r2SCAN run on rutile SnO2 [P42/mnm], Bi on Sn's site, charge +1 (remark: such values missed their lab check, which had only other elements) finished: initial-state Sn 3d binding-energy shift from the perfect crystal (mean over 2 atoms 3.2 Å from the defect's centre) = 0.43 eV, initial-state Sn 3d binding-energy shift from the perfect crystal (mean over 3 atoms 3.8 Å from the defect's centre) = 0.34 eV